Computed values

r2SCAN run on RuTiVW (F-43m) finished: volume = 15 Å³/atom
r2SCAN run on NaRuF6 (R-3), +0.5% biaxial strain in the (0001) plane finished: lowest optical phonon at the zone centre (negative if imaginary) = 80.52 cm⁻¹
r2SCAN run on Ba4OP2 (Cmce) finished: volume = 32 Å³/atom
HSE12 run on ZnScGaSe3Te (P1), on the lattice of ZnAlGaSe3Te finished: calculated band gap = 2.5 eV
HSE06 run on Pd4Pt (Fmmm) finished: density of states within about 0.4 eV of the Fermi level = 1.265 states/eV per atom
PET-MAD-S 1.6 (machine-learned potential) run on Cd2GaNaS2Se2 (Fmm2) finished: shear modulus (Hill average) = 14.23 GPa, Young's modulus (Hill average) = 38.51 GPa, highest zone-centre vibration of the computed cell = 335.7 cm⁻¹, energy of mixing from NaCd2GaS4 and NaCd2GaSe4 in the I-42m structure = 3.321 meV/atom, Poisson's ratio (Hill average) = 0.353, longitudinal speed of sound in a polycrystal = 3.805 km/s
SG4 run on BaInPtSn2 (Imm2), (001) in-plane biaxial strain of +0.8% finished: density of states within about 0.2 eV of the Fermi level = 0.401 states/eV per atom, energy relative to the unstrained cell = 0.883 meV/atom, mean in-plane stress, positive in tension = 0.726 GPa
LDA run on S2Sn3Te4 (P3m1) finished: volume = 26 Å³/atom
rev-vdW-DF2 run on As2Se3 (P-3m1), (0001)-plane biaxial strain: +2.4%, cell clamped out of plane finished: energy relative to the unstrained cell = 10.54 meV/atom, mean in-plane stress, positive in tension = 2.766 GPa
PBEsol run on CoPS (P213) finished: static dielectric constant = 27
MACE-MPA-0 (machine-learned potential) run on HgPt3Al8 (Pm-3m) finished: lowest optical phonon at the zone centre (negative if imaginary) = 83.89 cm⁻¹
PBEsol run on MgPtSc (Cmcm), (001) in-plane biaxial strain of -4.5% finished: volume = 18 Å³/atom
LAK run on MoSiTa2 (P42/mmc) (remark: doubtful: it includes the strain energy of another functional's geometry) finished: formation energy = -0.3 eV/atom
LDA run on CuNi2Pb (I4/mmm) finished: volume = 13 Å³/atom
PBEsol run on As4BeCdSi2 (I-4) finished: lowest optical phonon at the zone centre (negative if imaginary) = 70.57 cm⁻¹
r2SCAN run on B3InSb4 (P-4m2) finished: calculated band gap = 0.0 eV